Calculations on an O atom (neighbours Ga at 1.80 Å (which has 3 O), Ga at 1.87 Å (4 O), In at 2.37 Å (5 O); 2.24 Å from the defect) at an O vacancy (charge +1; the missing O was bonded to 2 In, 1 Ga and 1 Zn; nearest metals Ga at 1.6 Å, Zn at 2.0 Å, In at 2.1 Å, In at 2.5 Å and Zn at 3.3 Å) in amorphous InGaZnO$_{4}$ generated with a cooling rate of 3 K/ps with r²SCAN (remark: a learned potential made the glass; this form is never the stable one in HSE06) yield a net s spin on the atom (in its PAW sphere) of 0.004 electrons and a net p spin on the atom (in its PAW sphere) of 0.060 electrons. Calculations on an O atom (neighbours Zn at 1.97 Å (which has 4 O), Ga at 2.02 Å (5 O), In at 2.13 Å (5 O), In at 2.17 Å (4 O); 3.69 Å from the defect) at an O vacancy (charge +1; the missing O was bonded to 2 In and 2 Zn; nearest metals In at 2.3 Å, In at 2.3 Å, Zn at 2.7 Å, Zn at 3.1 Å and In at 3.7 Å) in amorphous In-Ga-Zn oxide (In:Ga:Zn = 2:1:2) with r²SCAN (remark: a learned potential made the glass; it may ionize in a larger cell; this form is never the stable one in HSE06) yield a net s spin on the atom (in its PAW sphere) of 0.005 electrons and a net p spin on the atom (in its PAW sphere) of 0.026 electrons. With HSE06 on r2SCAN geometries, we obtain for an O atom (neighbours Ga at 1.82 Å (which has 4 O), Ga at 1.90 Å (3 O), Ga at 1.95 Å (5 O); 3.29 Å from the defect) at an O vacancy holding one H (charge 0; as H on metal; the missing O was bonded to 2 Ga and 1 Zn; nearest metals Ga at 1.9 Å, Ga at 2.0 Å, Zn at 2.3 Å, Ga at 3.2 Å and Ga at 3.3 Å) in a-Ga-Zn-O (cation ratio Ga:Zn = 5:1) (remark: a learned potential made the glass; it may ionize in a larger cell; this form is never the stable one in HSE06) a net s spin on the atom (in its PAW sphere) of 0.006 electrons and a net p spin on the atom (in its PAW sphere) of 0.041 electrons. Calculations on an In atom (neighbours O at 2.08, 2.18, 2.22, 2.26 and 2.28 Å; nearest metal In at 3.01 Å; 1.88 Å from the defect) at an O vacancy (charge +1; the missing O was bonded to 3 In; nearest metals In at 1.5 Å, In at 1.9 Å, In at 3.4 Å, Zn at 3.5 Å and In at 3.5 Å) in amorphous In-Zn oxide (In:Zn = 2:1) with HSE06 on r2SCAN geometries (remark: a learned potential made the glass; it may ionize in a larger cell; this form is never the stable one in HSE06) yield a net s spin on the atom (in its PAW sphere) of 0.035 electrons, a net p spin on the atom (in its PAW sphere) of 0.035 electrons and a net d spin on the atom (in its PAW sphere) of 0.012 electrons. With r²SCAN, we obtain for an O atom (neighbours Ga at 1.82 Å (which has 3 O), Ga at 1.85 Å (5 O), Ga at 2.06 Å (5 O); 3.77 Å from the defect) at interstitial H (charge 0; as a hydroxyl; nearest metals Ga at 2.4 Å, Ga at 2.6 Å, Ga at 2.6 Å, Ga at 3.2 Å and Ga at 3.2 Å) in amorphous Ga$_{2}$O$_{3}$ (remark: a learned potential made the glass; this form is never the stable one in HSE06) a net s spin on the atom (in its PAW sphere) of 0.007 electrons and a net p spin on the atom (in its PAW sphere) of 0.047 electrons. Calculations on an O atom (neighbours Ga at 1.83 Å (which has 4 O), In at 2.12 Å (4 O), In at 2.18 Å (6 O); 4.22 Å from the defect) at an O vacancy holding one H (charge 0; as H on metal; the missing O was bonded to 1 In, 1 Ga and 1 Zn; nearest metals Zn at 1.9 Å, Ga at 1.9 Å, In at 2.2 Å, Ga at 3.3 Å and Ga at 3.8 Å) in amorphous 3:2:1 indium-gallium-zinc oxide with r²SCAN (remark: a learned potential made the glass; this form is never the stable one in HSE06) yield a net s spin on the atom (in its PAW sphere) of 0.009 electrons and a net p spin on the atom (in its PAW sphere) of 0.075 electrons. Calculations on a Ga atom (neighbours O at 1.82, 1.83 and 1.86 Å; nearest metal Ga at 3.03 Å; 1.84 Å from the defect) with the most spin in its sphere at an O vacancy (charge +1; the missing O was bonded to 3 Ga; nearest metals Ga at 1.7 Å, Ga at 1.8 Å, Ga at 1.9 Å, Zn at 3.5 Å and Zn at 3.5 Å) in amorphous In-Ga-Zn oxide (In:Ga:Zn = 1:3:2) with LAK on r2SCAN geometries (remark: a learned potential made the glass; this form is never the stable one in HSE06) yield a net s spin on the atom (in its PAW sphere) of 0.054 electrons, a net p spin on the atom (in its PAW sphere) of 0.085 electrons and a net d spin on the atom (in its PAW sphere) of 0.010 electrons. Calculations on an In atom (neighbours O at 2.09, 2.09, 2.10 and 2.19 Å; nearest metal In at 2.98 Å; 2.17 Å from the defect) at an O vacancy (charge +1; the missing O was bonded to 3 In and 1 Ga; nearest metals In at 2.0 Å, In at 2.2 Å, In at 2.3 Å, Ga at 2.9 Å and Zn at 3.2 Å) in amorphous 3:1:2 indium-gallium-zinc oxide with LAK on r2SCAN geometries (remark: a learned potential made the glass; this form is never the stable one in HSE06) yield a net s spin on the atom (in its PAW sphere) of 0.034 electrons, a net p spin on the atom (in its PAW sphere) of 0.046 electrons and a net d spin on the atom (in its PAW sphere) of 0.013 electrons. With HSE06 on r2SCAN geometries, we obtain for an H atom (neighbours Zn at 1.62 Å (which has 3 O), Zn at 1.89 Å (3 O), Zn at 2.24 Å (4 O); nearest O at 2.62 and 2.66 Å) at an O vacancy holding one H (charge 0; as H on metal; the missing O was bonded to 1 Ga and 3 Zn; nearest metals Zn at 1.7 Å, Zn at 1.9 Å, Zn at 2.3 Å, Ga at 2.7 Å and Zn at 3.3 Å) in a-Ga-Zn-O (cation ratio Ga:Zn = 1:2) (remark: a learned potential made the glass; this form is never the stable one in HSE06) a net s spin on the atom (in its PAW sphere) of 0.005 electrons. Calculations on a Ga atom (neighbours O at 1.81, 1.87 and 1.92 Å; nearest metal Zn at 2.79 Å; 2.84 Å from the defect) with the most spin in its sphere at an O vacancy holding one H (charge 0; as H on metal; the missing O was bonded to 2 Ga and 1 Zn; nearest metals Zn at 1.8 Å, Ga at 1.9 Å, Zn at 2.5 Å, Ga at 2.8 Å and Ga at 3.3 Å) in a-Ga-Zn-O (cation ratio Ga:Zn = 1:1) with r²SCAN (remark: a learned potential made the glass; this form is never the stable one in HSE06) yield a net s spin on the atom (in its PAW sphere) of 0.134 electrons, a net p spin on the atom (in its PAW sphere) of 0.117 electrons and a net d spin on the atom (in its PAW sphere) of 0.004 electrons. Calculations on an In atom (neighbours O at 2.09, 2.13, 2.14, 2.23 and 2.26 Å; nearest metal Zn at 3.26 Å; 2.48 Å from the defect) at an O vacancy (charge +1; the missing O was bonded to 1 In, 2 Ga and 1 Zn; nearest metals Ga at 1.7 Å, Zn at 1.9 Å, In at 2.5 Å, Ga at 2.7 Å and Ga at 3.0 Å) in amorphous 1:3:6 indium-gallium-zinc oxide with HSE06 on r2SCAN geometries (remark: a learned potential made the glass; it may ionize in a larger cell; this form is never the stable one in HSE06) yield a net s spin on the atom (in its PAW sphere) of 0.019 electrons, a net p spin on the atom (in its PAW sphere) of 0.002 electrons and a net d spin on the atom (in its PAW sphere) of 0.003 electrons. With r²SCAN, we obtain for a Zn atom (neighbours O at 1.94, 1.98, 2.05, 2.22 and 2.27 Å; nearest metal Ga at 3.12 Å; 3.34 Å from the defect) at an O vacancy holding one H (charge 0; as H on metal; the missing O was bonded to 2 Ga and 1 Zn; nearest metals Ga at 1.6 Å, Ga at 1.8 Å, Zn at 2.1 Å, Ga at 3.2 Å and Ga at 3.3 Å) in a-Ga-Zn-O (cation ratio Ga:Zn = 2:1) (remark: a learned potential made the glass; this form is never the stable one in HSE06) a net s spin on the atom (in its PAW sphere) of 0.003 electrons, a net p spin on the atom (in its PAW sphere) of 0.003 electrons and a net d spin on the atom (in its PAW sphere) of 0.005 electrons. With LAK on r2SCAN geometries, we obtain for a Ga atom (neighbours O at 1.84, 1.85 and 1.91 Å; nearest metal Zn at 2.71 Å; 1.87 Å from the defect) with the most spin in its sphere at an O vacancy (charge +1; the missing O was bonded to 2 In and 1 Ga; nearest metals Ga at 1.9 Å, In at 2.2 Å, In at 2.3 Å, Zn at 2.9 Å and In at 3.7 Å) in amorphous 1:2:1 indium-gallium-zinc oxide (remark: a learned potential made the glass; this form is never the stable one in HSE06) a net s spin on the atom (in its PAW sphere) of 0.085 electrons, a net p spin on the atom (in its PAW sphere) of 0.085 electrons and a net d spin on the atom (in its PAW sphere) of 0.005 electrons. Calculations on a Zn atom (neighbours O at 1.87, 1.90 and 1.93 Å; nearest metal Ga at 2.86 Å; 1.94 Å from the defect) at an O vacancy (charge +1; the missing O was bonded to 2 In and 2 Zn; nearest metals Zn at 1.9 Å, In at 2.0 Å, In at 2.5 Å, Zn at 3.0 Å and Ga at 3.4 Å) in amorphous 1:1:2 indium-gallium-zinc oxide with LAK on r2SCAN geometries (remark: a learned potential made the glass; this form is never the stable one in HSE06) yield a net s spin on the atom (in its PAW sphere) of 0.004 electrons, a net p spin on the atom (in its PAW sphere) of 0.023 electrons and a net d spin on the atom (in its PAW sphere) of 0.016 electrons. With HSE06 on r2SCAN geometries, we obtain for a Zn atom (neighbours O at 1.93, 1.94 and 1.97 Å; H at 1.70 and 1.83 Å; nearest metal Zn at 2.65 Å; 1.7 Å from the defect) at an O vacancy holding two H (charge +1; as two H on metals; the missing O was bonded to 1 In and 3 Zn; nearest metals Zn at 1.8 Å, Zn at 1.9 Å, Zn at 2.1 Å, In at 2.6 Å and Ga at 3.2 Å) in amorphous 1:1:4 indium-gallium-zinc oxide (remark: a learned potential made the glass; this form is never the stable one in HSE06) a net s spin on the atom (in its PAW sphere) of -0.013 electrons, a net p spin on the atom (in its PAW sphere) of -0.010 electrons and a net d spin on the atom (in its PAW sphere) of 0.074 electrons. With HSE06 on r2SCAN geometries, we obtain for an In atom (neighbours O at 2.06, 2.09, 2.16, 2.17, 2.27 and 2.29 Å; nearest metal Ga at 2.92 Å; 6.08 Å from the defect) at an O vacancy holding one H (charge 0; as H on metal; the missing O was bonded to 3 Ga; nearest metals Ga at 1.8 Å, Ga at 2.1 Å, Ga at 2.3 Å, Ga at 3.2 Å and Ga at 3.3 Å) in a-In-Ga-O (cation ratio In:Ga = 1:5) (remark: a learned potential made the glass; it may ionize in a larger cell; this form is never the stable one in HSE06) a net s spin on the atom (in its PAW sphere) of 0.002 electrons, a net p spin on the atom (in its PAW sphere) of 0.000 electrons and a net d spin on the atom (in its PAW sphere) of 0.000 electrons. Calculations on a Zn atom (neighbours O at 2.08, 2.09, 2.12, 2.12 and 2.18 Å; H at 1.89 Å; nearest metal Zn at 2.82 Å; 1.89 Å from the defect) at interstitial H (charge 0; as H on metal; nearest metals Zn at 1.9 Å, Zn at 2.2 Å, Zn at 2.7 Å, Zn at 2.7 Å and Zn at 2.9 Å) in a-In-Zn-O (cation ratio In:Zn = 1:3) with HSE06 on r2SCAN geometries (remark: a learned potential made the glass; this form is never the stable one in HSE06) yield a net s spin on the atom (in its PAW sphere) of -0.004 electrons, a net p spin on the atom (in its PAW sphere) of 0.005 electrons and a net d spin on the atom (in its PAW sphere) of 0.028 electrons.